DFT results

compound, space group, case, theory, remark, result
Zr3S3Se2Te, "P3m1, trigonal", "P_Se center (site 2 of 2), 25% P doping", HSE06+D3(BJ), -, density of states within about 0.4 eV of the Fermi level 0.153 states/eV per atom
Sc6As2Te3Se, "P-1, triclinic", -, DFT (LDA), -, density of states within about 0.4 eV of the Fermi level 0.532 states/eV per atom
Mg5Rh6Bi, "C2/m, monoclinic", -, AM05, -, density of states within about 0.4 eV of the Fermi level 0.400 states/eV per atom
Ru3Rh2Co5, "P3m1, trigonal", -, DFT-r2SCAN, -, density of states within about 0.4 eV of the Fermi level 1.082 states/eV per atom; spin polarisation near the Fermi level -11.72 %; largest spin moment on one atom 2.052 μB
CaLaGeSn, C2, -, HSE03, -, density of states within about 0.4 eV of the Fermi level 0.514 states/eV per atom
CdI2-type zirconium ditelluride, -, -, rev-vdW-DF2, -, density of states within about 0.4 eV of the Fermi level 0.355 states/eV per atom
FeCo3PtNi3, "P2/m, monoclinic", "Mn_Co center (next to 2 Co, 2 Fe, 6 Ni and 2 Pt), 1 in every 12 substituted", DFT-PBEsol, -, density of states within about 0.4 eV of the Fermi level 1.105 states/eV per atom; spin polarisation near the Fermi level -46.57 %; net spin moment of the cell 41.49 μB; largest spin moment on one atom 3.038 μB
Cu11SbAs4Se16, "P1, triclinic", -, DFT-HSE06, -, density of states within about 0.4 eV of the Fermi level 0.273 states/eV per atom
Ti4WIn3, P4/mmm, -, rev-vdW-DF2, -, density of states within about 0.4 eV of the Fermi level 0.776 states/eV per atom
Ti8C5, "R-3m, rhombohedral", "Ge_C center (site 3 of 3), 1 in every 10 substituted", MS1, "doubtful: the average over energy may be far from the value at the Fermi level itself, and can even change the other way", density of states within about 0.4 eV of the Fermi level 0.503 states/eV per atom
Hf2Zr2N3, "P-1, triclinic", "O_N center (next to 2 Hf and 4 Zr), 1 in every 12 substituted", DFT-HSE06, -, density of states within about 0.4 eV of the Fermi level 0.316 states/eV per atom
La2Ir2Ga3, "C2/m, monoclinic", -, DFT-PBEsol, -, density of states within about 0.4 eV of the Fermi level 0.566 states/eV per atom; shear modulus (Hill average) 39.35 GPa; Young's modulus (Hill average) 105.4 GPa; highest zone-centre vibration of the computed cell 229.8 cm⁻¹; Poisson's ratio (Hill average) 0.340; longitudinal speed of sound in a polycrystal 3.960 km/s
HfTiCr4, F-43m, "neutral Cr-on-Ti antisite, 24-atom cell", DFT-r2SCAN, -, density of states within about 0.4 eV of the Fermi level 0.643 states/eV per atom
Mg6Rh2Pt, P-3m1, "Zn substituting for Pt, 1 in 4", DFT (LDA), -, density of states within about 0.4 eV of the Fermi level 0.388 states/eV per atom
Y2Rh5As2, P4/mmm, "Ni substituting for Rh (14-fold site), 1 in 20", vdW-DF-C09, -, density of states within about 0.4 eV of the Fermi level 0.536 states/eV per atom
MnAl2, "Fddd, orthorhombic", "neutral C_i center, 24 atoms per supercell", DFT-PBEsol, -, density of states within about 0.4 eV of the Fermi level 0.509 states/eV per atom; spin polarisation near the Fermi level -51.21 %; net spin moment of the cell 5.766 μB; largest spin moment on one atom 1.562 μB
Pd4CuIn3, P4/mmm, -, DFT (LDA), -, density of states within about 0.4 eV of the Fermi level 0.349 states/eV per atom
ZrPtIn5, "P4/mmm, tetragonal", "Cu_Pt center, 1 in every 4 substituted", DFT-PBEsol, -, density of states within about 0.4 eV of the Fermi level 0.480 states/eV per atom
Zr6PdIn, "Pm-3, cubic", "neutral Va_Pd center, 32 atoms per supercell", r2SCAN+SOC, -, density of states within about 0.4 eV of the Fermi level 1.035 states/eV per atom
Hf2Ag7Au, "Amm2, orthorhombic", -, r2SCAN+SOC, -, density of states within about 0.4 eV of the Fermi level 0.511 states/eV per atom
Hf2VS4Te2, -, "neutral V-on-Te antisite in a sheet, 27-atom cell", DFT-PBEsol, -, density of states within about 0.4 eV of the Fermi level 0.516 states/eV per atom; spin polarisation near the Fermi level 42.18 %; net spin moment of the cell 9.03 μB; largest spin moment on one atom 2.635 μB
Hf3TiMo8, P-4m2, -, vdW-DF, -, density of states within about 0.4 eV of the Fermi level 0.646 states/eV per atom
TaW3S5Se3, "P1, triclinic", "neutral Va_Se center (site 1 of 3), 24 atoms per supercell", rVV10, -, density of states within about 0.4 eV of the Fermi level 0.347 states/eV per atom
Zr2Pd9Ga, "P4/mmm, tetragonal", -, DFT-HSE06, -, density of states within about 0.4 eV of the Fermi level 0.171 states/eV per atom